Simulation summary

Compound & Symmetry & Method & Result \\
\hline
Co4NiPt2Cu5 & Pmm2 & PET-OMat-S (machine-learned potential) & shear modulus (Hill average) 61.09 GPa; Young's modulus (Hill average) 163.9 GPa; highest zone-centre vibration of the computed cell 252.8 cm⁻¹; energy of mixing from Co4Ni3Cu5 and Co4Pt3Cu5 in the Pmm2 structure -12.82 meV/atom; Poisson's ratio (Hill average) 0.342; longitudinal speed of sound in a polycrystal 4.728 km/s \\
Si3As4 & P-43m & RPBE & shear modulus (Hill average) 36.96 GPa; Young's modulus (Hill average) 89.85 GPa; elastic constant C11 89.62 GPa; elastic constant C12 34.12 GPa; elastic constant C44 44.78 GPa; Poisson's ratio (Hill average) 0.215 \\
Pt4PdNiGe3 & Pm & SevenNet-l3i5 (machine-learned potential) & shear modulus (Hill average) 19.00 GPa; Young's modulus (Hill average) 54.87 GPa; highest zone-centre vibration of the computed cell 253.0 cm⁻¹ \\
HgZnCd6Se8 & P1 & Stillinger-Weber (force field) & shear modulus (Hill average) 29.60 GPa; Young's modulus (Hill average) 75.33 GPa; highest zone-centre vibration of the computed cell 297.8 cm⁻¹; energy of mixing from Cd3ZnSe4 and Cd3HgSe4 in the Pc structure 0.181 meV/atom; Poisson's ratio (Hill average) 0.272; longitudinal speed of sound in a polycrystal 3.963 km/s \\